Crystal & Space group & Theory & Bulk modulus B [GPa] & observed \\
\hline
Al5Hf6Zn & Cmmm, No. 65 & PET-OMat-S (machine-learned potential) & 102 & - \\
As4Ca3In2 & C2/m, No. 12 & PBEsol & 46 & - \\
In4SSeTe2 & R3m, No. 160 & r²SCAN+D3(BJ) & 26 & - \\
xenon & P63/mmc, No. 194 & HSE06+D3 & 2 & bulk modulus 4.3 GPa (hcp, high-pressure phase) \\